DFT results

Compound & Functional & Remark & Result \\
\hline
reaction Ni(CH2CHCH2)(Cp)* + H* → Ni(Cp)* + CH3CHCH2* on Si-terminated NiSi2(111) & harmonic transition-state theory on optB88-vdW//rev-vdW-DF2 & the same calculation in rev-vdW-DF2 missed its lab check on barriers; only an estimate, as no saddle converged & log10 of the forward rate constant in s⁻¹ at 200 °C, per site at unit coverages -1.1; log10 of the forward rate constant in s⁻¹ at 300 °C, per site at unit coverages 1.5; log10 of the forward rate constant in s⁻¹ at 400 °C, per site at unit coverages 3.3; common logarithm of the rate constant of the back reaction in s⁻¹ per site, at 300 °C and unit coverages -9.1 \\
reaction Ta((CH3)3CNH)(NH3)* → Ta((CH3)3CN)(NH3)* + H* on N-terminated ε-TaN(10-11) & harmonic transition-state theory on RPBE//rev-vdW-DF2 & the barrier may be too low, as DFT didn't follow the whole path & log₁₀ of the forward rate constant k$_{f}$ (s⁻¹) at 200 °C 10.8; log₁₀ of the forward rate constant k$_{f}$ (s⁻¹) at 300 °C 11.3; log₁₀ of the forward rate constant k$_{f}$ (s⁻¹) at 400 °C 11.6; common logarithm of the rate constant of the back reaction in s⁻¹ per site, at 300 °C and unit coverages 3.7 \\